[HSE06 on r2SCAN geometries] amorphous InGaZnO4, O atom (bonded to 2 Ga and 1 Zn; to 1 In, 2 Ga and 1 Zn without the defect; 3.20 Å from the defect) at an O vacancy (charge 0; the missing O was bonded to 1 In, 1 Ga and 2 Zn; nearest metals Ga at 1.8 Å, In at 2.3 Å, Zn at 2.5 Å, Zn at 2.5 Å and Zn at 3.2 Å) (remark: such values missed their lab check; a learned potential made the glass): C_Q (e²qQ/h) of ¹⁷O = 3.99 MHz